DFT results

Calculations on Br2CdO2PbSr (#8) (on the lattice of BaPbCdO2Br2) with HSE06 yield a calculated band gap Eg of 3.9 eV.

Calculations on Al4S7Sr (#15) (-2% uniaxial strain along [010]) with DD-RSH-CAM yield a calculated band gap Eg of 4.8 eV.

Calculations on BCs3OS2 (#6) with DD-r2SCANH yield a calculated band gap Eg of 4.2 eV.

Calculations on InLaPt2Al2 (P-3m1) with r²SCAN yield a calculated band gap Eg of 0.0 eV.

Calculations on CoLa3Sb (#221) with PBEsol yield a calculated band gap Eg of 0.0 eV.

Calculations on TiMoN (P4/nmm) (on the lattice of HfMoN) with HSE06 yield a calculated band gap Eg of 0.0 eV.

Calculations on CuGaIrPd (#216) (at 10 GPa) with HSE12s yield a calculated band gap Eg of 0.0 eV.

Calculations on BaLi2P2 (#139) with MN15 yield a calculated band gap Eg of 2.0 eV.

Calculations on K2SeSnTe (#11) with DSH+SOC yield a calculated band gap Eg of 1.6 eV.

With evGW0@r2SCAN, we obtain for MgCdZn2O4 (P-42m) a calculated band gap Eg of 2.5 eV.

Calculations on AlCo4Ti (#216) with PBEsol+SOC yield a calculated band gap Eg of 0.0 eV.

Calculations on Cd3S2Se (#36) with r2SCAN+SOC yield a calculated band gap Eg of 1.4 eV.

Calculations on Ca2SSe (#166) (+0.75% biaxial strain in the (0001) plane) with HSE06 yield a calculated band gap Eg of 3.2 eV.

Calculations on Cu2HgSiSe4 (I-42m) (-4.5% biaxial strain in the (001) plane) with HISS+SOC yield a calculated band gap Eg of 1.8 eV.

With LDA, we obtain for Cs2SiS3 (C2/m) a calculated band gap Eg of 2.8 eV.

With HSE06, we obtain for Pd3InSnSe2 (R-3m) a calculated band gap Eg of 0.0 eV.